GaAl₂P₃ [P3m1] / GFN1-xTB (tight binding) / lowest optical phonon at the zone centre (negative if imaginary) 73.62 cm⁻¹
In₂GaAs₃ [I4̄m2], +3% equibiaxial strain in (001), other strain components zero / DFT-PBEsol / mean distance to the nearest neighbour 2.608 Å / shortest distance from As to its first shell of neighbours 2.550 Å / longest distance from As to its first shell of neighbours 2.672 Å
CdGeO₂Br₂ [Pmm2] / PBE+D3 (remark: doubtful) / density of states within about 0.2 eV of the Fermi level 0.043 states/eV per atom
Pt2SSe3, sheet, -1% biaxial strain in its plane / DFT-PBEsol / energy relative to the unstrained cell 2.561 meV/atom / mean in-plane stress, positive in tension -1.025 N/m